Computed values

r2SCAN meta-GGA gives orthorhombic ScInGe in Cmcm a number of 3d electrons per scandium atom in filled states of 1.9, a normalized first moment of the occupied Sc 3d projected density of states about EF of -1.90 eV, a number of 5s electrons per indium atom in filled states of 1.1, a normalized first moment of the occupied In 5s projected density of states about EF of -6.03 eV, a number of 5p electrons per indium atom in filled states of 2.1 and a normalized first moment of the occupied In 5p projected density of states about EF of -4.18 eV.